Calculated properties

Task: estimate the DFT (PBEsol) result for Cs2SnBr2Cl4 (space group I4/mmm).
Answer: theoretical ε(lowest unoccupied) − ε(highest occupied) 1.960 eV

Q: What does r2SCAN meta-GGA give for Sr2CaPbS4 (space group P2/m)?
A: The unit-cell parameter a is 7.266 Å, the length of lattice vector b is 4.205 Å, the c-axis lattice parameter is 7.311 Å and the conventional unit-cell parameter β is 109.4 °.

Q: What does r2SCAN meta-GGA give for the (100) surface of YCo2Ga2 (space group I4/mmm) (6.0 Å film)?
A: The density of states within about 0.2 eV of the Fermi energy is 0.952 states/eV per atom.

Q: What does HSE06 hybrid DFT give for Au5Zn2Ga2 (space group C2/m) (remark: doubtful: it includes the strain energy of another functional's geometry)?
A: The formation energy per atom is -0.15 eV per atom.

Q: What does r2SCAN meta-GGA give for V2AuS4 (space group Imm2)?
A: The reflectance at 589 nm is 45.89 %, the optical constant n at 589 nm is 3.280, the optical constant n at 193 nm is 1.697 and the imaginary part of the refractive index at 193 nm is 2.041.

Q: What does r2SCAN meta-GGA give for a neutral O interstitial (O_{i}) in Ba6PN2 (space group P-1) (36-atom supercell)?
A: The density of states within about 0.4 eV of the Fermi energy is 0.402 states/eV per atom.

Task: estimate the r2SCAN meta-GGA result for the (100) surface of Fe2Pt2Ni3 (space group C2/m) (12.2 Å film).
Answer: theoretical band gap E_g 0.00 eV

Q: What does PBEsol+D3(BJ) give for the (110) surface of CaCuBi (space group F-43m) (11.6 Å film) (remark: doubtful: it includes the strain energy of another functional's geometry)?
A: The surface energy per unit area is 1.26 J/m2.